Simulation summary

WC run on SnGeHf2Br12 (space group C2/m, #12) (remark: doubtful: it includes the strain energy of another functional's geometry) finished: formation energy referenced to the C2/m phases of SnHfBr6 and GeHfBr6 = 0.705 meV atom⁻¹